Calculated properties

Formula & Symmetry & Functional & Lowest optical phonon at the zone centre (negative if imaginary) [cm⁻¹] \\
\hline
In4P2AsSb & P3m1 & GGA-PBEsol & 29.32 \\
Sn$_2$InPd$_3$ & #63 & PET-OMAD-S (machine-learned potential) & 53.87 \\
InAg$_3$Mg$_2$ & #164 & GGA-PBEsol & 61.61 \\
Ga$_2$Cu$_2$ScCa & #164 & GGA-PBEsol & 98.78 \\